Calculations on MgYCu3Ag (R3m) with WC yield a density of states within about 0.2 eV of the Fermi level of 0.464 states/eV per atom.
Calculations on Ca2NiPd (Immm) with DFT (LDA) yield a volume of 18.7 Å³ per atom.
Calculations on intermetallic ScCu₄Ga (Cmmm, No. 65) with vdW-DF2 (remark: doubtful: it includes the strain energy of another functional's geometry) yield a formation energy of -0.09 eV per atom.
Calculations on intermetallic CaLa₂Hg₃ (P4/mmm, No. 123) with DFT-r2SCAN yield a density of 8.858 g/cm³, a mean distance to the nearest neighbour of 3.334 Å, a lattice constant a of 3.847 Å, a lattice constant c of 11.65 Å and a mean distance from the Hg site to its 8 nearest neighbours of 3.342 Å.